Calculated properties

## 3C-silicon carbide, Ag atom occupying a C lattice site, in the q = +3 charge state
DFT-HSE06 results
remark: from a small supercell, whose images affect the defect strongly
Ag-Si bond length (4 nearest Si atoms): 2.31 Å
harmonic silver–silicon stretch constant for the 4 closest silicon atoms: 10.5 eV/Å²